DFT results

1. Ti8ON7 (space group Fm-3m), dilute Co impurity: r²SCAN (remark: it replaces Ti; with a chemical potential of -1.0 eV for the replaced atom) heat of solution from its element 2.55 eV
2. Ir3Ge7 (space group Im-3m), dilute Cu impurity: r²SCAN (remark: it replaces Ge; with a chemical potential of 0.0 eV for the replaced atom) heat of solution from its element -0.11 eV
3. rock-salt HfN (space group Fm-3m), dilute Pt solute: r²SCAN (remark: it replaces N; with a chemical potential of -3.23 eV for the replaced atom) heat of solution from its element 2.85 eV
4. orthorhombic MoGe2, dilute Sb impurity: r²SCAN (remark: it replaces Ge; with a chemical potential of -0.14 eV for the replaced atom) heat of solution from its element 0.37 eV